DFT results

With WC, we obtain for tetragonal Zr₂AuCd in P4mm a DOS within ~0.2 eV of E_F of 0.422 states/eV per atom and an average Fermi velocity of 4.634 10⁵ m/s.

With r²SCAN, we obtain for tetragonal Sn₄O₅ in I4/m a DOS within ~0.2 eV of E_F of 0.353 states/eV per atom.

Calculations on tetragonal Ta₂MoZn in P4/mmm with HSEsol yield a DOS within ~0.2 eV of E_F of 0.246 states/eV per atom.

Calculations on tetragonal CuNi₂Al₃ in P4/mmm with PBEsol yield a DOS within ~0.2 eV of E_F of 0.317 states/eV per atom, a modulus of rigidity (Hill average) of 70.78 GPa, a Young's modulus (Voigt–Reuss–Hill average) of 184.7 GPa, a second-order elastic constant C11 of 200.1 GPa, a second-order elastic constant C12 of 146.9 GPa and a second-order elastic constant C13 of 131.1 GPa.

With LDA (VWN), we obtain for tetragonal Sc₂GaSi₂ in P4/mbm a DOS within ~0.2 eV of E_F of 0.359 states/eV per atom.

With GAM, we obtain for rhombohedral tungsten semicarbide in R3̄m a DOS within ~0.2 eV of E_F of 0.421 states/eV per atom, an average Fermi velocity of 6.412 10⁵ m/s, a polarization-averaged intraband plasma energy of 6.460 eV, a Drude plasma frequency for light polarized in the basal plane of 6.867 eV, a c-axis Drude plasma frequency of 5.559 eV and a (ρλ)_avg over directions of 8.328 10⁻¹⁶ Ω m².

Calculations on hexagonal VNi₅ in P6̄2m with PBEsol yield a DOS within ~0.2 eV of E_F of 1.062 states/eV per atom.

With HSE06+D3(BJ), we obtain for WReS4 in P-6m2 (remark: doubtful: the run may have ended in a false, metastable or unconverged electronic or spin state) a DOS within ~0.2 eV of E_F of 0.408 states/eV per atom.

With rev-vdW-DF2, we obtain for monoclinic K₆Zn₃O in C2/m (on the lattice of K6Hg3O) a DOS within ~0.2 eV of E_F of 0.438 states/eV per atom.

With PBEsol, we obtain for rhombohedral Ca₂Pd₃Ga in R3̄m a DOS within ~0.2 eV of E_F of 0.397 states/eV per atom, a modulus of rigidity (Hill average) of 39.27 GPa, a Young's modulus (Voigt–Reuss–Hill average) of 104.0 GPa, a second-order elastic constant C11 of 169.2 GPa, a second-order elastic constant C12 of 58.83 GPa and a second-order elastic constant C13 of 63.55 GPa.

With PBEsol, we obtain for hexagonal ZrZn₃ in P6₃/mmc a DOS within ~0.2 eV of E_F of 0.411 states/eV per atom.

Calculations on Zr2GaSb3 in P-4m2 (+1.2% shear strain between [100] and [001]) with rVV10 yield a DOS within ~0.2 eV of E_F of 0.377 states/eV per atom.

Calculations on trigonal TiSnS₂Te₂ in P3m1 with HSE06+D3(BJ) yield a DOS within ~0.2 eV of E_F of 0.175 states/eV per atom.

With r²SCAN, we obtain for tetragonal Ni₂AuPb in P4/mmm a DOS within ~0.2 eV of E_F of 0.493 states/eV per atom and an average Fermi velocity of 4.441 10⁵ m/s.

With HSE06, we obtain for MoCu2Al in P2/m a DOS within ~0.2 eV of E_F of 0.367 states/eV per atom and an average Fermi velocity of 4.628 10⁵ m/s.

With LDA, we obtain for V5RhGa2 in P-4m2 a DOS within ~0.2 eV of E_F of 0.711 states/eV per atom.

With HSE06, we obtain for MnFe2Ga in Fm-3m (remark: not the ground state) a DOS within ~0.2 eV of E_F of 0.613 states/eV per atom, a spin polarisation near the Fermi level of -64.88 % and a highest spin magnetic moment among all atomic sites of 4.042 μB.

With mBEEF, we obtain for tetragonal Pb₂BiNbO₆ in P4/mmm a DOS within ~0.2 eV of E_F of 0.171 states/eV per atom.

With PBEsol, we obtain for hexagonal tungsten monophosphide in P6₃/mmc (started as NiAs type) a DOS within ~0.2 eV of E_F of 0.369 states/eV per atom, an average Fermi velocity of 7.022 10⁵ m/s, a polarization-averaged intraband plasma energy of 6.082 eV, a Drude plasma frequency for light polarized in the basal plane of 5.411 eV, a c-axis Drude plasma frequency of 7.240 eV and a (ρλ)_avg over directions of 10.16 10⁻¹⁶ Ω m².

Calculations on orthorhombic PdPtSe₂ in Pmmm (on the lattice of PdPtS2) with MS-PBEl yield a DOS within ~0.2 eV of E_F of 0.037 states/eV per atom.

Calculations on tetragonal MgMo₂Rh₃ in P4/mmm with HSE06 yield a DOS within ~0.2 eV of E_F of 0.467 states/eV per atom.

Calculations on AlRh2Si in P4/mmm with r²SCAN yield a DOS within ~0.2 eV of E_F of 0.302 states/eV per atom, an average Fermi velocity of 6.222 10⁵ m/s, a polarization-averaged intraband plasma energy of 5.875 eV, a Drude plasma frequency for light polarized in the basal plane of 5.259 eV, a c-axis Drude plasma frequency of 6.945 eV and a (ρλ)_avg over directions of 12.19 10⁻¹⁶ Ω m².

With r²SCAN, we obtain for trigonal Ni₂AuSn₂ in P3m1 a DOS within ~0.2 eV of E_F of 0.382 states/eV per atom.

Calculations on rhombohedral Mo₂Ti₃Mn in R3̄m (on the lattice of Ta2Ti3Mn) with r2SCAN+rVV10 yield a DOS within ~0.2 eV of E_F of 0.951 states/eV per atom.

With TPSS, we obtain for tetragonal W₂IrPt in P4/mmm a DOS within ~0.2 eV of E_F of 0.507 states/eV per atom and an average Fermi velocity of 5.432 10⁵ m/s.

With GAM, we obtain for NiAs-type niobium(II) sulfide in P6₃/mmc (started as NiAs type) a DOS within ~0.2 eV of E_F of 0.768 states/eV per atom, an average Fermi velocity of 4.912 10⁵ m/s, a polarization-averaged intraband plasma energy of 6.618 eV, a Drude plasma frequency for light polarized in the basal plane of 6.669 eV, a c-axis Drude plasma frequency of 6.515 eV and a (ρλ)_avg over directions of 7.030 10⁻¹⁶ Ω m².

With WC, we obtain for tetragonal VAgSi₂ in P4/mmm a DOS within ~0.2 eV of E_F of 0.553 states/eV per atom.

Calculations on orthorhombic ordered Si₀.₅Ge₀.₁₂₅Sn₀.₃₇₅ in Cmm2 (+4.5% biaxial strain in the (001) plane) with v2-sregTM yield a DOS within ~0.2 eV of E_F of 0.041 states/eV per atom.

With LDA, we obtain for hexagonal Ba₂LiAuAs₂ in P6̄m2 (+1% biaxial strain in the (10-10) plane) a DOS within ~0.2 eV of E_F of 0.027 states/eV per atom.

With HSE06, we obtain for monoclinic Pd₅Sn in C2 a DOS within ~0.2 eV of E_F of 0.390 states/eV per atom, a modulus of rigidity (Hill average) of 43.71 GPa, a Young's modulus (Voigt–Reuss–Hill average) of 120.6 GPa, an isotropic Poisson ratio (VRH) of 0.380, a polycrystalline longitudinal elastic wave velocity v_l of 4.418 km s⁻¹ and a shear sound speed (polycrystalline) of 1.947 km s⁻¹.

Calculations on NbO in R-3m with HSE06 yield a DOS within ~0.2 eV of E_F of 0.379 states/eV per atom and an average Fermi velocity of 8.754 10⁵ m/s.

Calculations on trigonal NbSnS₂Se₂ in P3̄m1 (-2.4% biaxial strain in the (0001) plane) with HSE06+D3(BJ) yield a DOS within ~0.2 eV of E_F of 0.269 states/eV per atom, a strain energy per atom of 14.67 meV atom⁻¹ and an average in-plane stress (tensile positive) of -4.840 GPa.